First-principles data

We ran r²SCAN on Cu5ZnAl (space group Cmcm, orthorhombic) and found that its interband ε_2 at 3 eV is 9.0 and its interband ε_2 at 5 eV is 6.1. We ran r²SCAN on Sc4PtGa3 (space group P4/mmm) and found that its interband ε_2 at 3 eV is 12 and its interband ε_2 at 5 eV is 11. We ran r²SCAN on Ca3Y3MgS8 (space group R-3m, rhombohedral) and found that its interband ε_2 at 3 eV is 0.26 and its interband ε_2 at 5 eV is 5.0. When Rh4Ir4Pt5 (space group I4/m, tetragonal) is calculated with r²SCAN, the interband ε_2 at 3 eV is 14 and the interband ε_2 at 5 eV is 4.3.